With rev-vdW-DF2//r2SCAN+rVV10, we obtain for the etch step (*GeH)(*Si)2Si(OH) + H2O(g) → (*GeH)(*Si)Si(OH)2 + *SiH (H2O breaking the Si-Si back bond) on H-terminated Si0.5Ge0.5(100)-(2×1) with one H per dimer atom (at the Si that starts bonded to O at 1.66, Si at 2.35, Si at 2.36 and Ge at 2.47 Å, whose 2.36 Å bond breaks, 1.22 nm² cell) (remark: r2SCAN+rVV10 missed its lab check on barriers; one random arrangement of the alloy) an activation energy from the adsorbed state of 1.51 eV, a TS energy relative to isolated reactants of 1.05 eV and a reverse activation energy of 1.44 eV.

Calculations on the reaction MoO2Cl2 → MoO2Cl* + Cl* (dissociative adsorption) on Mo(110), with half a layer of O in threefold hollows (2×1) (1.12 nm² cell) with rev-vdW-DF2//r2SCAN+rVV10 (remark: r2SCAN+rVV10 missed its lab check on barriers; a lower path may exist; a structure isn't fully relaxed; its electronic state is in doubt; other bonds change too; the path was followed in a higher electronic state) yield an activation barrier from the start of the path of 0.34 eV.

Calculations on the reaction O-Sn(NMe2)3* + H2S → O-Sn(NMe2)2(SH)* + HNMe2 (co-reactant's ligand exchange; following O-H* + Sn(NMe2)4 → O-Sn(NMe2)3* + HNMe2; the grafted Sn is bonded to one O of the surface) on (101)-oriented alpha-cristobalite SiO2 with a silanol number of 4.9 OH/nm2 (all single silanols) (1.63 nm² cell) with r2SCAN+rVV10 (remark: this method missed its lab check on barriers) yield an activation energy from an intermediate of 0.24 eV, a TS energy relative to isolated reactants of -0.43 eV, an E_a,rev (from adsorbed products) of 0.42 eV and an overall energy barrier including desorption (largest rise from any state to a subsequent one) of 0.24 eV.

Calculations on the reaction AsH2C(CH3)3(g) → AsHC(CH3)3* + H* (dissociative adsorption; AsHC(CH3)3 goes to the Al atom and H to the Sb atom) at two bonded surface atoms (bare Al and bare Sb) on clean (110) surface of AlSb (1.61 nm² cell) with rev-vdW-DF2//r2SCAN+rVV10 (remark: r2SCAN+rVV10 missed its lab check on barriers) yield an activation energy from the adsorbed state of 1.18 eV, an E_TS relative to separated reactants of 0.21 eV and a reverse activation energy of 0.69 eV.

Calculations on the etch step (*Ge)2(*GeCl)GeCl + F(g) → (*Ge)2GeClF + *GeCl• (F• breaking the Ge-Ge dimer bond) on Ge(100)-(2×1), with one Cl on each dimer atom (1.28 nm² cell) with RPBE//r2SCAN+rVV10 (remark: r2SCAN+rVV10 missed its lab check on barriers; a barrierless path may exist; a lower path may exist; any barrier to the etchant's arrival is left out; its electronic state is in doubt; semilocal DFT tends to lower or remove radicals' barriers; the saddle covers only a later part of the step) yield an activation barrier relative to the initial state of 0.35 eV and a transition state energy with respect to the separated reactants of -2.40 eV.

Calculations on the reaction SiHCl2* → SiCl2* + H* (decomposition of an adsorbed fragment; the group's H moves to a surface Si atom that is three or more bonds from its site, and its Si atom bonds to a surface Si atom that is bonded to its site) at neighbouring atoms of two dimers in one row (Si-SiHCl2 and Si-H) on otherwise bare Si(001)-(2×1) (2.36 nm² cell) with r2SCAN+rVV10 (remark: this method missed its lab check on barriers; a lower path may exist; the reference surface isn't in its lowest form; the reference surface relaxed to a lower form) yield a reaction barrier of 1.11 eV and a reverse activation energy of 1.86 eV.

Calculations on the reaction N-SiH3* + N2H4 → N-SiH2(NHNH2)* + H2 (co-reactant's ligand exchange; following N-H* + SiH3(NiPr2) → N-SiH3* + HNiPr2; the grafted Si is bonded to one NH of the surface) on β-Si3N4(0001) surface with 6.0 NH2/nm² and 6.0 NH/nm² (1.50 nm² cell) with r2SCAN+rVV10 (remark: this method missed its lab check on barriers; a higher saddle may lie on the way; the saddle covers only a later part of the step) yield an activation energy from the adsorbed state of 1.27 eV and a TS energy relative to isolated reactants of 0.84 eV.

With r2SCAN+rVV10, we obtain for the reaction SiH4(g) → SiH3* + H* (dissociative adsorption) at the two atoms of one dimer (bare As and bare As) on clean AlAs(001)-c(4×4)β (the dimer is the middle one of its block, 1.28 nm² cell) (remark: this method missed its lab check on barriers) an activation energy from the adsorbed state of 1.58 eV, a TS energy relative to isolated reactants of 1.36 eV and an overall kinetic barrier (largest E_later − E_earlier over all pairs of states) of 1.58 eV.